DFT results

alpha-quartz SiO2 in No. 154, Ga(Si)–P(Si), charge -1, spin 1/2, about C1 symmetry, nucleus: O with 1 P at 1.60 Å and 1 Si at 1.61 Å, 1.6 Å from the atom with the most spin by r²SCAN on HSE06 geometries (remark: this charge is never the stable one; in a test radical the isotropic part was over 25% off the all-electron value) → isotropic hyperfine parameter a for ¹⁷O -29.8 MHz, ¹⁷O anisotropic HFCC A_aniso (A∥ = A_iso + 2A_aniso) -3.96 MHz
monoclinic HfO2 in P21/c, Ta on Hf's site, charge -1, spin 1, about C1 symmetry, nucleus: O with 2 Hf at 2.00 to 2.07 Å and 1 Ta at 2.11 Å, 2.11 Å from the atom with the most spin by r²SCAN on HSE06 geometries (remark: in a test radical the isotropic part was over 25% off the all-electron value) → isotropic hyperfine parameter a for ¹⁷O -0.76 MHz, ¹⁷O anisotropic HFCC A_aniso (A∥ = A_iso + 2A_aniso) -1.59 MHz
corundum (Al2O3), V(O)–V(O), charge +1, spin 1/2, about Ci symmetry, nucleus: O with 4 Al at 1.84 to 1.98 Å, 1.84 Å from the atom with the most spin, mean of 2 alike by DD-PBE0 on HSE06 geometries → isotropic hyperfine parameter a for ¹⁷O -8.73 MHz, ¹⁷O anisotropic HFCC A_aniso (A∥ = A_iso + 2A_aniso) -2.03 MHz, quadrupolar coupling constant χ of oxygen-17 2.15 MHz, ∫(ρ↑ − ρ↓) dV over the atom's Voronoi cell 0.015 electrons
InGaZnO4 in P2/m, Mg on Zn's site next to Zn on Ga's site, Ga and Zn ordered in rows, charge 0, spin 1/2, about C1 symmetry, nucleus: O with 3 Zn at 1.98 to 1.99 Å and 1 Ga at 2.00 Å, 2.63 Å from the atom with the most spin by DFT-HSE06 → isotropic hyperfine parameter a for ¹⁷O -8.96 MHz, ¹⁷O anisotropic HFCC A_aniso (A∥ = A_iso + 2A_aniso) -13.2 MHz, quadrupolar coupling constant χ of oxygen-17 -1.87 MHz, η_EFG 0.50, ∫(ρ↑ − ρ↓) dV over the atom's Voronoi cell 0.074 electrons, Ns↑ − Ns↓ in the atom's PAW sphere 0.002 electrons
HfZrO4 in Pc, vacancy of O next to interstitial H, polar orthorhombic phase, Hf and Zr in alternate (001) planes, charge -2, spin 1/2, on the O site with 1 Hf and 2 Zr at a mean 2.11 Å, about C1 symmetry, nucleus: O with 2 Hf at 2.02 to 2.08 Å and 1 Zr at 2.15 Å, 3.24 Å from the atom with the most spin by r²SCAN on HSE06 geometries (remark: in a test radical the isotropic part was over 25% off the all-electron value) → isotropic hyperfine parameter a for ¹⁷O -11.7 MHz, ¹⁷O anisotropic HFCC A_aniso (A∥ = A_iso + 2A_aniso) -5.08 MHz